* the gas-phase reaction V(NH2)4 → V(NH2)3 + NH2: PBE0-D3(BJ) V-N bond length to the leaving ligand in the reactant 1.847 angstrom, total WMBO to the leaving ligand 1.02, relaxed force constant of the breaking bond 335 N/m, Q<sub>Bader</sub>(L), L = leaving ligand, reactant geometry -0.51 e, vertical electronic dissociation energy (unrelaxed fragments) 350 kJ mol⁻¹